A Ga atom (bonded to 4 O; 3.79 Å from the defect) at an O vacancy (charge +2; the missing O was bonded to 1 In, 2 Ga and 1 Zn; nearest metals In at 2.3 Å, Zn at 2.3 Å, Ga at 2.4 Å, Ga at 2.7 Å and Ga at 2.9 Å) in amorphous form of InGaZnO4 was studied in r2SCAN meta-GGA (remark: not checked against measurements; a learned potential made the glass; includes a lasting rearrangement of the glass; without the cell's charged background, about 0.2 eV higher per unit of positive charge; with the core hole its sign may differ), where its ΔE_B(Ga 1s, initial state) with respect to the pristine-film Ga average equals 0.00 eV and its initial-state Ga 1s core-level binding energy shift relative to the same atom in the defect-free structure equals -0.32 eV.